Calculations on a two-dimensional (2D) nanosheet of ordered GaSe<sub>0.5</sub>S<sub>0.5</sub> (biaxially strained in plane by +4.5%) with HSE06@PBE yield a theoretical electronic band gap of 2.15 eV.
Calculations on a two-dimensional (2D) nanosheet of GeSiCS with HSE06 yield a theoretical electronic band gap of 1.02 eV.
Calculations on MgGeSe2 [P3m1] with HSE06@PBE yield a theoretical electronic band gap of 0.56 eV.
With GLLB-SC, we obtain for SrMgHfTiO<sub>6</sub> [F-43m] a theoretical electronic band gap of 5.07 eV.
With HSE06@PBE, we obtain for ordered In<sub>0.125</sub>Ga<sub>0.875</sub>Se<sub>0.875</sub>S<sub>0.125</sub> [P3m1] a theoretical electronic band gap of 1.61 eV.
With r2SCAN, we obtain for L11 PtPd [R-3m] (at p = 3 GPa) a theoretical electronic band gap of 0.00 eV.
With PBEsol, we obtain for Sb<sub>3</sub>InO<sub>4</sub>Te<sub>2</sub> [Amm2] (at p = 8 GPa) a theoretical electronic band gap of 0.00 eV.
Calculations on Ba<sub>2</sub>CaWS<sub>6</sub> [I4/m] (-1% equibiaxial strain in (001)) with HSE06@PBE yield a theoretical electronic band gap of 1.17 eV.
With PBE+D3(BJ), we obtain for WMoS3Se [Cm] (-3% biaxial strain in the (100) plane) a theoretical electronic band gap of 0.86 eV.
Calculations on wurtzite GaAs [P6<sub>3</sub>mc] with HSE06 yield a theoretical electronic band gap of 1.38 eV. Measurements on GaAs (phase not stated) find a band gap of 1.43 eV (E0 gap).
Calculations on NbWS<sub>3</sub>Se [P3m1] (+1% axial strain in the [11-20] direction) with PBE yield a theoretical electronic band gap of 0.00 eV.
With r2SCAN, we obtain for Cs2FeGaS4 [C2] (-3% biaxial strain in the (001) plane) a theoretical electronic band gap of 1.49 eV.
Calculations on Ge<sub>2</sub>SnTiO<sub>6</sub> [R3m] with HSEsol yield a theoretical electronic band gap of 2.49 eV.
With PBEsol+D3, we obtain for ordered In<sub>0.4</sub>Al<sub>0.6</sub>As<sub>0.8</sub>Sb<sub>0.2</sub> [R3m] a theoretical electronic band gap of 0.45 eV.
With GLLB-SC, we obtain for Li<sub>2</sub>SrNb<sub>2</sub>O<sub>7</sub> [Cmcm] a theoretical electronic band gap of 3.98 eV.
Calculations on ordered Sn<sub>0.375</sub>Si<sub>0.625</sub> [Cm] (-1.2% axial strain in the [100] direction) with LAK yield a theoretical electronic band gap of 0.00 eV.